Calculated properties

## CH4P2S (P21212, #18), at a pressure of 0.5 GPa
DFT-LDA results
cell volume per atom: 12.3 Å3/atom

## LiNbO3 (C2/m)
RS-DDH results
calculated direct gap E_g,dir: 5.104 eV
measured: LiNbO3 (R3c): smallest direct gap = 3.9 eV (single crystal, 298 K, direct transition)